First-principles data

r2SCAN + spin-orbit coupling gives monoclinic C<sub>4</sub>H<sub>12</sub>Cl<sub>4</sub>S<sub>2</sub>Sn in P2<sub>1</sub>/c a VB spin splitting of 0.00 meV, a coefficient α of the SOC-induced valence-band spin splitting of 0.00 eV Å, a spin splitting of the conduction band of 0.00 meV and a conduction band spin splitting parameter α<sub>c</sub> of 0.00 eV Å. r2SCAN + spin-orbit coupling predicts that monoclinic C<sub>15</sub>H<sub>9</sub>ClO in P2<sub>1</sub> has a VB spin splitting of 0.00 meV and a spin splitting of the conduction band of 0.00 meV. r2SCAN + spin-orbit coupling gives monoclinic MgI<sub>2</sub>·2H<sub>2</sub>O in C2/m a VB spin splitting of 0.00 meV, a coefficient α of the SOC-induced valence-band spin splitting of 0.00 eV Å, a spin splitting of the conduction band of 0.00 meV and a conduction band spin splitting parameter α<sub>c</sub> of 0.00 eV Å. r2SCAN + spin-orbit coupling gives TlPaBr6 in R-3 a VB spin splitting of 0.00 meV, a coefficient α of the SOC-induced valence-band spin splitting of 0.00 eV Å, a spin splitting of the conduction band of 0.00 meV and a conduction band spin splitting parameter α<sub>c</sub> of 0.00 eV Å.